Computed values

formula & system & theory & remark & infrared intensity (per cell, field normal to the surface) [km/mol] \\
\hline
α-cristobalite SiO2(101) with 4.9 single silanols per nm² & band of the bend of OH bonded to Si (the lower in wavenumber of 2 such; one mode per cell) at the reacting site after the step O-Ru(EtCp)* + N2H4 → O-Ru(NHNH2)* + EtCpH (earlier: Ru(EtCp)(dmpd) binds at O-H and loses dmpd as Hdmpd; dmpd = 2,4-dimethylpentadienyl), 1.6 nm² cell & r²SCAN+rVV10 & not checked against measurements; the product may have lower forms & 43 \\